Simulation summary

Compound  Space group  Theory  Average distance from the Pb site to its 4 nearest neighbors [Å]
Pb2ZnS2Se  No. 8  DFT (LDA)  2.888
ordered PbS0.25Se0.25Te0.5  No. 12  DFT-PBEsol  3.067
PbSiO4  P21  DFT-PBE  2.148
PbSi5N8  Pm  DFT-PBE  2.095
PbSi5Ge6  No. 8  DFT (r2SCAN)  2.632
PbGe2SiO8  No. 5  DFT-PBE  2.102
PbSi7  No. 8  DFT-PBEsol  2.574